Simulation summary

Task: estimate the r²SCAN+rVV10 result for aniline adsorbed on aminated monoclinic HfO2(001), with 3.8 bridging NH2 and 3.8 bridging OH per nm² (coverage 0.95 per nm², intact) (remark: the surface is metastable, as it has a lower form).
Answer: min. d(N–Hf), adsorbate N to surface Hf 2.56 Å, smallest H-acceptor separation among adsorbate-donated N-H···O hydrogen bonds 2.04 Å, largest C-N bond length change upon adsorption 0.029 Å and largest N-H bond length change upon adsorption 0.016 Å